LAK on r²SCAN geometries gives an O atom (bonded to 2 In, 1 Ga and 1 Zn at 2.05 to 2.19 Å) in amorphous InGaZnO₄ (defect-free, melt-quenched sample 3) (remark: such values missed their lab check; a learned potential made the glass) an electric quadrupole coupling constant C_Q of the O-17 nucleus of -1.29 MHz.